Ge3Si13 (space group P1), (110) surface | r2SCAN meta-GGA (remark: may be polar) | surface energy: 1.57 J/m^2
trigonal BiAlTeO$_6$(0001) (space group No. 149) | r²SCAN+rVV10 | surface energy: 1.01 J/m^2
Y3Al3Cr2O12 (space group Ia-3d), (100) surface | r2SCAN meta-GGA (remark: may be polar) | surface energy: 1.97 J/m^2
rhombohedral Nd$_3$HoZr$_4$O$_{14}$(21$\bar{3}$1) (space group No. 166) | r2SCAN meta-GGA | surface energy: 1.24 J/m^2
Cu3V2O8 (space group P-1), (001) surface | r2SCAN meta-GGA | surface energy: 0.59 J/m^2
tetragonal ZrTi$_2$S(110) (space group No. 86) | r2SCAN meta-GGA | surface energy: 1.60 J/m^2
cubic V$_3$Co(210) (space group No. 223), without spin polarization | r2SCAN meta-GGA | surface energy: 3.23 J/m^2
tetragonal Sc$_4$AgIn$_3$(103) (space group No. 123) | r2SCAN meta-GGA | surface energy: 1.16 J/m^2